DFT results

When an ordered monolayer of the carboxylic acid C11H5F17O2 (R-COOH → RCOO* + ½ H2, R = 1H,1H,2H,2H-perfluorodecyl) on pristine Ru(0001) (packing density 2.27 molecules/nm², 1 per supercell) is calculated with r2SCAN+rVV10 on rev-vdW-DF2 geometries (remark: this kind of calculation missed its lab check; such changes were mostly too negative), the work function shift ΔΦ on coating is -0.73 eV.

We ran HSE06 on monoclinic (P21/c) HfO2 with Al on 3.12% of the cation sites and V on 3.12% of the cation sites (stress-free, one quasi-random Hf30AlVO64 cell) (remark: not checked against measurements) and found that its shortest cell edge in the pseudocubic setting is 5.112 angstrom, its intermediate edge length of the pseudocubic cell is 5.127 angstrom and its longest cell edge in the pseudocubic setting is 5.318 angstrom.

We ran optB88-vdW//rev-vdW-DF2 on the surface reaction SiF3N(CH3)2_ads → N(CH3)2_ads + SiF3_ads on NiSi2(111), Si termination (remark: the same calculation in rev-vdW-DF2 missed its lab check) and found that its reaction barrier measured from the adsorbed reactant is 0.75 eV and its TS energy vs. gas-phase reactant is 0.15 eV.

We ran r2SCAN+rVV10 on the reaction Si-CH3 + H2O → Si-OH + CH4 of one molecule with one Si-CH3 bond in hydrogenated amorphous silicon carbide (SiC:H) with 42% H (modelled as Si40C44H60) (at one 1.89 Å bond picked as typical, with the attacked Si bonded to 4 C, and the leaving C to 3 H and 1 Si at angles of 104°, 109° and 122° to the bond, at the transition state) (remark: the glass is a bond-switching model) and found that its partial charge of the attacked silicon from Bader analysis is 2.75 e, its leaving C Bader charge is -0.53 e, its q_Bader(O of the molecule) is -1.34 e and its net Bader charge on the transferring H is 0.54 e.

When an interface-adjacent O vacancy in the SiO2/4H-SiC(1-100) heterostructure (within a-SiO2, 5.5 Å beyond interface 2, first shell of 2 Si) is calculated with r2SCAN (remark: one site in one model; one charge is only metastable; the same calculation in HSE06 missed its lab check), the +1/0 CTL referenced to the 4H-SiC VBM is -0.42 eV.

We ran HSE06 on zinc in an interstitial position (Zn_i) in sinoite (disilicon dinitride oxide) (at the lowest point of the migration energy curve) (remark: not checked against measurements) and found that its P_min (q = 0), lowest principal value of the elastic dipole tensor P_ij (P > 0 for expansion) is 8.6 eV, its second-largest principal component of the elastic dipole tensor for charge state 0 (positive if the defect expands the lattice) is 9.9 eV and its largest principal value of the elastic dipole tensor in charge state 0 (positive for lattice expansion) is 12.1 eV.

We ran optB88-vdW on rev-vdW-DF2 geometries on an ordered monolayer of the thiol C18H38S (R-SH → RS* + H*, R = octadecyl, H* on a surface anion) on bare monoclinic WO3(001) (remark: this kind of calculation missed its lab check; at one density or more, protons moved, so the layer isn't quite the equation's product) and found that its most favorable packing density by energy per molecule (1.84 or 3.69) is 3.69 molecules/nm².

We ran r2SCAN+rVV10 on pinacolborane adsorbed on amorphous SiO2 surface bearing 4.1 OH groups per nm² (1.45 nm² of surface per supercell) (remark: not checked against measurements; one patch of a glass that a learned potential made; the slab has a lower form) and found that its adsorption energy for molecular (undissociated) adsorption, negative if favourable is -1.01 eV.

We ran harmonic transition-state theory on r2SCAN+rVV10//rev-vdW-DF2 on the reaction Al(CH2CHCH2)I* → Al(CH2CHCH2)* + I* on Al/Rh-terminated RhAl(110) (remark: the same calculation in rev-vdW-DF2 missed its lab check on barriers; DFT didn't follow the whole path) and found that its log10(k_f/s⁻¹) at 200 °C is 11.9, its log10(k_f/s⁻¹) at 300 °C is 12.0, its log10(k_f/s⁻¹) at 400 °C is 12.2 and its base-10 logarithm of the per-site reverse rate constant in s⁻¹ at 300 °C and unit coverages is 8.9.

We ran B3LYP-D4/C-PCM on the third transition state in the aqueous cleavage of the Si-Si bond of SiH-Si at a corner of a ten-atom cage cut from silicon and capped with H, as on a (111) face (a cluster model of silicon) by water (3 further explicit waters, in pure water, associative path; at this point: 2 H transfers) and found that its r(Si–Si_leaving) is 4.110 angstrom and its absolute value of the imaginary frequency is 947 1/cm.

When the gas-phase reaction SiMe3(NMe2) + H2O → SiMe3(OH) + HNMe2 is calculated with transition-state theory on PBE0-D3(BJ) (remark: not checked against measurements; the barrier from the reactants' complex may be much higher), the log10 of the pseudo-first-order rate constant in s⁻¹ at 100 Pa of co-reactant and 200 °C is -6.9, the log10 of the pseudo-first-order rate constant in s⁻¹ at 100 Pa of co-reactant and 300 °C is -5.3 and the log10 of the pseudo-first-order rate constant in s⁻¹ at 100 Pa of co-reactant and 400 °C is -4.3.

When an α-In2Se3-type monolayer of In2S3 (at -1% biaxial strain, in a form with sixfold metals and the middle anion centred (AbCaB), on the polar form's lattice) is calculated with r2SCAN (remark: not checked against measurements), the total energy referenced to the polar state is 35.12 meV per 5-atom cell.

We ran HSE06 on La on Hf's site in a stack of monoclinic HfO2(010) between W(110) electrodes (10.5 Å from the electrode's outer plane at interface 1, in the monoclinic HfO2, at a site bonded to 7 O, 9.4×10¹³ per cm²) (remark: one site in one model) and found that its defect charge state q at the Fermi level of the electrode is -1 e, its Bader charge transfer from defect to electrode, in electrons gained by the electrode is -0.29, its shortest bond length of the La atom, to O is 2.23 angstrom and its Bader charge on La is 2.18 e.

We ran HISS on carbon in an interstitial position (C_i) in sapphire (alumina) (spin magnetic moments of 1 and 0 μB in charge states +3 and +2, respectively) (remark: the same atoms are lower as another defect; such values missed their lab check) and found that its structural relaxation energy of the q = +3 state from the atomic positions of the q = +2 state is 2.65 eV, its Huang–Rhys factor in charge state +3, starting from the geometry of charge state +2 is 56, its effective harmonic phonon energy of the q = +3 potential energy curve in the +3/+2 configuration coordinate diagram is 43 meV, its structural relaxation energy of the q = +2 state from the atomic positions of the q = +3 state is 2.92 eV, its Huang–Rhys factor in charge state +2, starting from the geometry of charge state +3 is 48 and its effective harmonic phonon energy of the q = +2 potential energy curve in the +3/+2 configuration coordinate diagram is 56 meV.

When planar-constrained hexagonal h-ZnO with 4.17% of the cations replaced by Mg (relaxed lattice parameters and positions (zero stress), one Zn46Mg2O48 SQS, no configurational averaging) is calculated with r2SCAN+rVV10, the Q_Bader(Zn), mean is 1.31 e, the Q_Bader(Mg), mean is 1.75 e and the Q_Bader(O), mean is -1.33 e.

We ran r2SCAN+rVV10 on the band of the bend of NH bonded to two Si (mixed with the antisymmetric Si-N stretch of NH bonded to two Si; one mode per cell) at the reacting site after the step N-H* + Hf(NMe2)4 → N-Hf(NMe2)3* + HNMe2 on NH2/NH-terminated β-Si3N4(0001) (6.0 NH2 nm⁻², 6.0 NH nm⁻²) (computational cell 1.5 nm² in area) (remark: the product may have lower forms) and found that its fraction of the band's vibrational character from the assigned motion is 74 %.

When nitrogen substituting for oxygen in amorphous indium gallium zinc oxide (In:Ga:Zn = 3:1:1) (threefold O site in the pristine host, with Zn at 1.92 Å and In at 2.06 and 2.08 Å) is calculated with r2SCAN (remark: a learned potential made the glass; not checked against measurements, and a related check on crystals missed; a single hole may be bound too weakly; one site in one model), the transition level ε(0/+1) measured down from the CBM is 0.71 eV, the transition level ε(−1/0) measured down from the CBM is 0.38 eV, the transition level ε(0/+1) measured from the VBM is 0.39 eV and the transition level ε(−1/0) measured from the VBM is 0.73 eV.

When the metal atom (of those within 4 Å) whose 1s level changes most at interstitial H (charge +1) in amorphous InGaZnO_x (In/Ga/Zn molar ratio 2/1/1) is calculated with HSE06 on r2SCAN geometries (remark: such values missed their lab check; a learned potential made the glass), the ⁷¹Ga nuclear quadrupole coupling constant C_Q (mean absolute value, 4 sites with Ga in that position) is 21.6 MHz, the lowest absolute value of e²qQ/h (C_Q) for ⁷¹Ga among 4 such sites occupied by gallium is 16.7 MHz, the maximum absolute ⁷¹Ga quadrupolar coupling constant C_Q among 4 sites where that atom is Ga is 26.1 MHz and the 1σ spread in the absolute ⁷¹Ga quadrupole coupling constant C_Q across 4 sites where the atom is Ga is 3.9 MHz.

When the gas-phase ion-pair formation e⁻ + MoCl2(OMe) → MoCl(OMe)⁺ + Cl⁻ + e⁻ is calculated with PBE0-D3(BJ)//ωB97X-D3(BJ) (remark: not checked against measurements), the thermochemical threshold E_th(0 K) is 8.10 eV.

When the gas-phase dissociative ionization e⁻ + nacnac → CH3NC(CH3)CHC(CH3)N + CH3⁺ + 2 e⁻ (parent molecule: the neutral radical of the N,N'-dimethyl-2,4-pentanediiminato ligand) is calculated with r2SCAN-D4//ωB97X-D3(BJ) (remark: not checked against measurements), the thermochemical threshold E_th(0 K) is 12.88 eV.

We ran HSE06 on H_i in a-Ga-Zn-O (Ga:Zn = 1:1) (Fermi energy at E_C, chemical potential set by ½H2) (remark: a learned potential made the glass; the activation energy is too high, to judge by measurements) and found that its sample-to-sample σ of the lowest-site formation energy plus long-range migration barrier, q = +1 is 0.07 eV.

When the aqueous conversion of [Ce(C2O4)(OH)(H2O)4] (distorted capped trigonal prismatic, doublet, ligand bound by 2 carboxyl O) to [Ce(C2O4)(OH)(H2O)3] (octahedral, doublet, ligand bound by 2 carboxyl O) (balanced by liquid water; ligand, in any protonation state: oxalate) is calculated with r2SCAN-D4/SMD//B3LYP-D4 with no outer waters (remark: not checked against measurements; a structure keeps a stray imaginary mode; Ce's f orbital was held fixed, which can move it by several kJ/mol), the standard free energy change ΔG° at 25 °C is 11.9 kJ mol⁻¹.

When the breaking of the Y-O bond in a cluster model of Y2O3, Y(OH)F(H2O)-OY(OH)2(H2O), on reaction with H3PO4 in the aqueous phase (1 M etchant, 3 more waters treated explicitly, bond from the metal to the incoming group forms first) is calculated with PBE0-D3(BJ)/SMD//B3LYP-D4 (remark: this method missed its lab check; the vibrations don't confirm a saddle; the metal has fewer neighbors than in many solids, so may react far more easily than its film; the metal may hold too few waters; ωB97M-V's barriers on metals are below measured ones; forms with a further bridge, which can be much lower, were left out), the Gibbs free energy barrier at 25 °C (largest rise from the reactants or any preceding minimum) is 30.9 kJ mol⁻¹ and the log10(k_Eyring/s⁻¹) per bond at 25 °C with 1 mol/L etchant is 7.4.

We ran r2SCAN on a Zn atom (bonded to 4 O; 2.86 Å from the defect) at interstitial H (charge -1; as H on metal; nearest metals Ga at 1.7 Å, Ga at 2.0 Å, Zn at 2.9 Å, Ga at 2.9 Å and Ga at 3.4 Å) in low-density a-InGaZnO4 (ρ = 5.53 g/cm³) (remark: not checked against measurements; a learned potential made the glass; usually not the lowest form at this charge; includes a lasting rearrangement of the glass; without the cell's charged background, about 0.2 eV higher per unit of positive charge; with the core hole its sign may differ) and found that its ΔE_B(Zn 1s, initial state) with respect to the pristine-film Zn average is -0.25 eV and its initial-state Zn 1s core-level shift (CLS) from the same atom's binding energy in the pristine structure is -0.25 eV.